{"compound": "interstitial H at the Σ3 (112)[1-10] symmetric tilt grain boundary in diamond-cubic Si", "system": "most stable interstitial site, charge +1, one solute atom per 1.45 nm²", "method": "r²SCAN", "remark": "not checked against measurements; no finite-size charge correction", "E_seg vs. interstitial solute in bulk Si (E_seg < 0: segregation favored) [eV]": -0.46}